Computed values

## reaction Ir(MeCp)(chd)* → Ir(cyclo[CH2CHCHCHCHCH])(MeCp)* + H* on Ir(211), chd: 1,3-cyclohexadiene
RPBE//rev-vdW-DF2 results
remark: DFT didn't follow the whole path
activation energy from the adsorbed reactant: 0.99 eV
transition-state energy relative to the gas-phase reactant: -0.96 eV

## SiI3OC(CH3)(CHC(CH3)(O))_ad → acac_ad + SiI3_ad on RuSi(110) (CsCl prototype, Ru/Si termination), acac: acetylacetonate
rev-vdW-DF2 results
remark: this method missed its lab check; a lower, chelated state may have been missed; it probably has a faster way to split; only an estimate, as no saddle converged
activation energy from the adsorbed reactant: 0.60 eV

## reaction Mo(CH2CHCH2)Cp(CO)2* → Mo(CH2CHCH2)(CO)2* + (Cp)* on Mo(110) precovered with 11.4 H per nm², surface cell area 1.75 nm²
rev-vdW-DF2 results
remark: this method missed its lab check on clean surfaces' barriers; an adsorbed state may be short-lived; a lower path may have been missed; only an estimate, as no saddle converged; DFT didn't follow the whole path
activation energy from the adsorbed reactant: 3.55 eV

## SiHCH3* → SiCH3* + H* on Ru(0001)
RPBE//rev-vdW-DF2 results
remark: a bond is so stretched that an adsorbate may be little more than its pieces
activation energy from the adsorbed reactant: 0.15 eV